Simulation summary

## bare (110) face of molybdenum, reaction Hf(NMe2)4 → Hf(NMe2)3* + NMe2* (Hf(NMe2)4 = tetrakis(dimethylamido)hafnium) at a full inhibitor layer of pyridine (bound by pyridine → C5H4N* + ½ H2; 4.6 per nm²), 1.54 nm² surface unit cell
r2SCAN+rVV10 results
Bader net atomic charge of the reacting Mo at the saddle point: 0.53 e
Bader net atomic charge of the reacting Hf at the saddle point: 2.38 e
Bader net atomic charge of the reacting N at the saddle point: -1.21 e